Task: estimate the r2SCAN result for the Mg 2p core level of MgC2 in P42/mnm (reference: magnesium, in space group 194).
Answer: binding energy from the valence band top 48.86 eV, binding energy shift -0.64 eV, initial state part of the shift -2.64 eV and screening part of the shift 2.00 eV